Calculated properties

At the HSE06 on r2SCAN geometries level, a Ga atom (bonded to 5 O; 2.51 Å from the defect) at an O vacancy holding two H (charge +2; as one H on metal and a hydroxyl; the missing O was bonded to 1 In and 2 Ga; nearest metals Ga at 2.0 Å, In at 2.0 Å, Ga at 2.5 Å, Zn at 3.5 Å and Ga at 3.5 Å) in amorphous In-Ga-Zn oxide (In:Ga:Zn = 2:3:1) (remark: such values missed their lab check; a learned potential made the glass) shows a nuclear quadrupole coupling constant C_Q of ⁷¹Ga of -10.6 MHz. At the HSE06 on r2SCAN geometries level, a Ga atom (bonded to 4 O at 1.83 to 1.86 Å) in amorphous In-Ga-Zn-O (In:Ga:Zn = 1:1:2) (pristine structure from quench run 5) (remark: such values missed their lab check; a learned potential made the glass) shows a nuclear quadrupole coupling constant C_Q of ⁷¹Ga of 8.3 MHz. At the LAK on r2SCAN geometries level, a Ga atom (bonded to 4 O; 3.73 Å from the defect) at interstitial H (charge -1; as a hydroxyl; nearest metals Ga at 2.4 Å, Zn at 2.5 Å, Zn at 2.5 Å, Ga at 2.8 Å and In at 3.0 Å) in amorphous In-Ga-Zn-O (In:Ga:Zn = 1:4:1) (remark: such values missed their lab check; a learned potential made the glass; it may ionize in a larger cell; metals trap two of the electrons, and in HSE06 such forms are almost never as stable as charge +1; the sign means little, as η is near 1) shows a nuclear quadrupole coupling constant C_Q of ⁷¹Ga of 15.1 MHz. At the r2SCAN level, a Ga atom (bonded to 4 O at 1.83 to 1.89 Å) in amorphous In-Ga-Zn-O (In:Ga:Zn = 1:2:1) (pristine structure from quench run 3) (remark: such values missed their lab check; a learned potential made the glass) shows a nuclear quadrupole coupling constant C_Q of ⁷¹Ga of 18.7 MHz and a quadrupole asymmetry parameter η of 0.50. According to r2SCAN, a Ga atom (bonded to 4 O; 3.99 Å from the defect) at an O vacancy (charge +2; the missing O was bonded to 4 Zn; nearest metals Zn at 2.0 Å, Zn at 2.1 Å, Zn at 2.2 Å, Zn at 2.8 Å and Zn at 3.3 Å) in amorphous In-Ga-Zn-O (In:Ga:Zn = 1:1:4) (remark: such values missed their lab check; a learned potential made the glass) has a nuclear quadrupole coupling constant C_Q of ⁷¹Ga of 6.8 MHz and a quadrupole asymmetry parameter η of 0.79. According to HSE06 on r2SCAN geometries, a Ga atom (bonded to 5 O at 1.91 to 1.99 Å) in amorphous In-Ga-Zn oxide (In:Ga:Zn = 2:1:2) (defect-free, quenched sample 1) (remark: such values missed their lab check; a learned potential made the glass) has a nuclear quadrupole coupling constant C_Q of ⁷¹Ga of 10.5 MHz. At the r2SCAN level, a Ga atom (bonded to 4 O; 2.00 Å from the defect) at an O vacancy (charge +2; the missing O was bonded to 1 In, 1 Ga and 1 Zn; nearest metals Ga at 2.0 Å, Zn at 2.1 Å, In at 2.3 Å, Ga at 2.6 Å and Ga at 3.3 Å) in amorphous InGaZnO4 with a low mass density of 5.53 g cm⁻³ (remark: such values missed their lab check; a learned potential made the glass; includes a lasting rearrangement of the glass) shows a nuclear quadrupole coupling constant C_Q of ⁷¹Ga of -14.8 MHz and a quadrupole asymmetry parameter η of 0.80. According to r2SCAN, a Ga atom (bonded to 5 O; 2.39 Å from the defect) at interstitial H (charge -1; as a hydroxyl; nearest metals Ga at 2.4 Å, Zn at 2.4 Å, Ga at 2.7 Å, Ga at 2.8 Å and Ga at 2.8 Å) in amorphous Ga-Zn oxide (Ga:Zn = 1:1) (remark: such values missed their lab check; a learned potential made the glass; metals trap two of the electrons, and in HSE06 such forms are almost never as stable as charge +1; includes a lasting rearrangement of the glass) has a nuclear quadrupole coupling constant C_Q of ⁷¹Ga of 20.8 MHz and a quadrupole asymmetry parameter η of 0.16. According to LAK on r2SCAN geometries, a Ga atom (bonded to 5 O; 3.73 Å from the defect) at an O vacancy holding one H (charge -1; as H on metal; the missing O was bonded to 3 Ga; nearest metals Ga at 1.6 Å, Ga at 1.6 Å, Ga at 2.1 Å, Ga at 3.3 Å and Ga at 3.4 Å) in Ga2O3 in the amorphous phase (remark: such values missed their lab check; a learned potential made the glass; metals trap two of the electrons, and in HSE06 such forms are almost never as stable as charge +1; the sign means little, as η is near 1) has a nuclear quadrupole coupling constant C_Q of ⁷¹Ga of -29.8 MHz. At the HSE06 on r2SCAN geometries level, a Ga atom (with a share of the trapped electrons; neighbours O at 1.85, 1.85, 1.89 and 1.91 Å; nearest metal In at 2.95 Å; 2.2 Å from the defect) at an O vacancy (charge 0; the missing O was bonded to 3 In and 1 Ga; nearest metals In at 2.1 Å, In at 2.1 Å, Ga at 2.2 Å, In at 2.4 Å and In at 2.6 Å) in amorphous In-Ga-Zn-O (In:Ga:Zn = 3:1:1) (remark: such values missed their lab check; a learned potential made the glass; it may ionize in a larger cell) shows a nuclear quadrupole coupling constant C_Q of ⁷¹Ga of 28.2 MHz and a quadrupole asymmetry parameter η of 0.57. At the LAK on r2SCAN geometries level, a Ga atom (bonded to 4 O; 3.90 Å from the defect) at an O vacancy holding two H (charge 0; as two H on metals; the missing O was bonded to 2 In and 1 Ga; nearest metals Ga at 1.9 Å, In at 2.1 Å, In at 2.2 Å, Ga at 3.6 Å and In at 3.7 Å) in amorphous In-Ga oxide (In:Ga = 1:1) (remark: such values missed their lab check; a learned potential made the glass) shows a nuclear quadrupole coupling constant C_Q of ⁷¹Ga of 25.6 MHz. According to HSE06 on r2SCAN geometries, a Ga atom (bonded to 5 O; 3.83 Å from the defect) at an O vacancy holding two H (charge +2; as one H on metal and a hydroxyl; the missing O was bonded to 4 In; nearest metals In at 2.1 Å, In at 2.2 Å, In at 2.3 Å, In at 2.6 Å and In at 3.6 Å) in amorphous In-Ga oxide (In:Ga = 2:1) (remark: such values missed their lab check; a learned potential made the glass; the sign means little, as η is near 1) has a nuclear quadrupole coupling constant C_Q of ⁷¹Ga of 6.7 MHz. According to LAK on r2SCAN geometries, a Ga atom (bonded to 4 O; 3.80 Å from the defect) (the higher in coupling of 2 such) at an O vacancy holding one H (charge -1; as H on metal; the missing O was bonded to 4 Zn; nearest metals Zn at 1.6 Å, Zn at 1.8 Å, Zn at 1.9 Å, Zn at 2.1 Å and Zn at 2.9 Å) in amorphous Ga-Zn oxide (Ga:Zn = 1:2) (remark: such values missed their lab check; a learned potential made the glass; it may ionize in a larger cell; metals trap two of the electrons, and in HSE06 such forms are almost never as stable as charge +1) has a nuclear quadrupole coupling constant C_Q of ⁷¹Ga of 13.6 MHz. According to LAK on r2SCAN geometries, a Ga atom (bonded to 4 O at 1.81 to 1.92 Å) in amorphous In-Ga-Zn-O (In:Ga:Zn = 5:1:3) (pristine structure from quench run 3) (remark: such values missed their lab check; a learned potential made the glass) has a nuclear quadrupole coupling constant C_Q of ⁷¹Ga of 17.2 MHz. At the r2SCAN level, a Ga atom (bonded to 4 O at 1.81 to 1.92 Å) in amorphous GaZnO_x (Ga/Zn = 2/1) (pristine structure from quench run 2) (remark: such values missed their lab check; a learned potential made the glass) shows a nuclear quadrupole coupling constant C_Q of ⁷¹Ga of 11.4 MHz and a quadrupole asymmetry parameter η of 0.76. At the HSE06 on r2SCAN geometries level, a Ga atom (bonded to 4 O; 3.19 Å from the defect) at an O vacancy (charge +2; the missing O was bonded to 1 In and 2 Ga; nearest metals Ga at 2.3 Å, In at 2.3 Å, Ga at 2.8 Å, Ga at 3.2 Å and Ga at 3.2 Å) in amorphous In-Ga-Zn-O (In:Ga:Zn = 1:3:2) (remark: such values missed their lab check; a learned potential made the glass) shows a nuclear quadrupole coupling constant C_Q of ⁷¹Ga of 17.9 MHz. According to HSE06 on r2SCAN geometries, a Ga atom (with a share of the trapped electrons; neighbours O at 1.97, 1.98, 1.99 and 2.05 Å; nearest metal Ga at 2.64 Å; 1.64 Å from the defect) at an O vacancy (charge 0; the missing O was bonded to 3 Ga; nearest metals Ga at 1.6 Å, Ga at 1.6 Å, Ga at 2.3 Å, Ga at 3.3 Å and Ga at 3.7 Å) in amorphous GaZnO_x (Ga/Zn = 5/1) (remark: such values missed their lab check; a learned potential made the glass) has a nuclear quadrupole coupling constant C_Q of ⁷¹Ga of 19.5 MHz and a quadrupole asymmetry parameter η of 0.61. At the HSE06 on r2SCAN geometries level, a Ga atom (bonded to 4 O; 3.61 Å from the defect) at interstitial H (charge +1; as a hydroxyl; nearest metals Ga at 2.4 Å, In at 2.7 Å, In at 2.8 Å, Ga at 2.9 Å and Zn at 3.0 Å) in amorphous In-Ga-Zn-O (In:Ga:Zn = 2:1:1) (remark: such values missed their lab check; a learned potential made the glass) shows a nuclear quadrupole coupling constant C_Q of ⁷¹Ga of -19.6 MHz. At the LAK on r2SCAN geometries level, a Ga atom (bonded to 4 O; 3.41 Å from the defect) at interstitial H (charge +1; as a hydroxyl; nearest metals Ga at 2.4 Å, Zn at 2.5 Å, Ga at 2.5 Å, Ga at 2.8 Å and In at 2.9 Å) in amorphous In-Ga-Zn oxide (In:Ga:Zn = 2:2:1) (remark: such values missed their lab check; a learned potential made the glass; includes a lasting rearrangement of the glass) shows a nuclear quadrupole coupling constant C_Q of ⁷¹Ga of -14.4 MHz. At the HSE06 on r2SCAN geometries level, a Ga atom (bonded to 5 O; 3.16 Å from the defect) at interstitial H (charge -1; as H on metal; nearest metals Zn at 1.6 Å, In at 1.8 Å, In at 3.0 Å, Ga at 3.2 Å and In at 3.2 Å) in amorphous In-Ga-Zn-O (In:Ga:Zn = 4:1:1) (remark: such values missed their lab check; a learned potential made the glass; usually not the lowest form at this charge) shows a nuclear quadrupole coupling constant C_Q of ⁷¹Ga of -18.9 MHz. According to LAK on r2SCAN geometries, a Ga atom (bonded to 4 O at 1.79 to 1.90 Å) in amorphous InGaO_x (In/Ga = 1/5) (pristine structure from quench run 1) (remark: such values missed their lab check; a learned potential made the glass) has a nuclear quadrupole coupling constant C_Q of ⁷¹Ga of -22.8 MHz. At the HSE06 on r2SCAN geometries level, a Ga atom (bonded to 5 O at 1.80 to 2.06 Å) in amorphous In-Ga-Zn oxide (In:Ga:Zn = 3:2:1) (defect-free, quenched sample 2) (remark: such values missed their lab check; a learned potential made the glass) shows a nuclear quadrupole coupling constant C_Q of ⁷¹Ga of -26.7 MHz. According to LAK on r2SCAN geometries, a Ga atom (bonded to 4 O and 1 H; to 5 O without the defect; 2.08 Å from the defect) at an O vacancy holding one H (charge +1; as H on metal; the missing O was bonded to 1 In and 3 Ga; nearest metals Ga at 2.1 Å, Ga at 2.1 Å, In at 2.2 Å, Ga at 2.4 Å and Ga at 3.2 Å) in amorphous InGaO_x (In/Ga = 1/2) (remark: such values missed their lab check; a learned potential made the glass) has a nuclear quadrupole coupling constant C_Q of ⁷¹Ga of -16.4 MHz. According to r2SCAN, a Ga atom (bonded to 4 O; 3.94 Å from the defect) at an O vacancy holding one H (charge +1; as H on metal; the missing O was bonded to 2 In and 2 Zn; nearest metals In at 2.0 Å, Zn at 2.2 Å, In at 2.3 Å, Zn at 2.6 Å and In at 3.4 Å) in amorphous In-Ga-Zn-O (In:Ga:Zn = 4:2:3) (remark: such values missed their lab check; a learned potential made the glass) has a nuclear quadrupole coupling constant C_Q of ⁷¹Ga of -18.7 MHz and a quadrupole asymmetry parameter η of 0.71.